DFT results

At the r2SCAN+rVV10 level, the reaction SiHCl3(g) → SiHCl2* + Cl* (dissociative adsorption; the two halves go to the two atoms of one dimer) at whichever two nearby dimer atoms give the lowest path (bare Si and bare Si) on adsorbate-free 2×1-reconstructed Si(001) surface in a 4-dimer simulation cell (1.18 nm² slab cell) (remark: not checked against measurements) shows an energy of adsorption before reaction, with negative values for bound states of -0.40 eV and a reaction energy relative to the separated reactants of -2.45 eV. At the rev-vdW-DF2//r2SCAN+rVV10 level, the reaction O-SiMe3* + Sn(NMe2)4 → O-Sn(NMe2)3* + SiMe3(NMe2) (inhibitor's displacement; following O-H* + SiMe3(NMe2) → O-SiMe3* + HNMe2; the grafted Si is bonded to one O of the surface) on hydroxylated α-cristobalite SiO₂(101) with 4.9 single silanols per nm² (1.63 nm² slab cell) (remark: not checked against measurements) shows an energy of adsorption before reaction, with negative values for bound states of -1.24 eV, an energy of the separated products relative to the separated reactants of -0.35 eV, a reaction energy at the most stable site found, from separated reactants to separated products of -0.44 eV and a reaction energy excluding product desorption (separated reactants to adsorbed products) of -0.03 eV. At the r2SCAN+rVV10 level, the etch step (*Ge)2GeF2 + F2(g) → (*Ge)GeF3 + *GeF (F2 breaking the Ge-Ge back bond; once the site has reacted with 1 F2) on Si₀.₅Ge₀.₅(100)-(2×1) with one F per dimer atom (lateral cell area of 1.22 nm²) (remark: not checked against measurements; one random arrangement of the alloy) shows an energy of adsorption before the reaction step (negative if bound) of -0.20 eV, a reaction energy from the separated reactants to the product of -6.10 eV and a reaction energy relative to the separated reactants, at the most favorable site found of -6.23 eV. According to rev-vdW-DF2//r2SCAN+rVV10, the etch step HF(g) → F (on 1 Hf) + H (on 1 O) (HF splitting its H-F bond, starting over Hf and O) on hydroxylated monoclinic HfO2(-111), with 2.3 terminal OH, 2.3 bridging OH and 2.3 H2O per nm² (1.31 nm² cell) (remark: not checked against measurements) has an energy of adsorption before the reaction step (negative if bound) of -0.69 eV, a reaction energy from the separated reactants to the product of -1.41 eV and an E(lowest product found) − E(separated reactants) for the same dissociation (product bonding may differ from the equation) of -1.42 eV. At the HSE06-D3(BJ)//r2SCAN+rVV10 level, the etch step (*N)2(*NH)Si(NH2) + FNO(g) → (*N)2(*NH)SiF + NH2(NO)(g) (FNO replacing NH2) on β-Si3N4(0001) with 6.0 NH2 and 6.0 NH per nm² (1.50 nm² cell) (remark: not checked against measurements) shows an energy of adsorption before the reaction step (negative if bound) of -0.18 eV, a ΔE (separated reactants → separated products) of -1.65 eV, an E(adsorbed products) − E(separated reactants) of -2.16 eV and an energy to desorb the gaseous product of 0.50 eV. At the rev-vdW-DF2//r2SCAN+rVV10 level, the ligand transfer F* + Hhfac → hfac* + HF, which hands hfac to a top In atom (originally bonded to 6 F) on InF3(01-12) (1.17 nm² cell) (remark: not checked against measurements) shows an energy of adsorption before the reaction step (negative if bound) of -0.72 eV, an E(adsorbed products) − E(separated reactants) of -0.47 eV and a net reaction energy including product desorption, relative to the separated reactants, for the lowest-energy surface form found of -0.19 eV.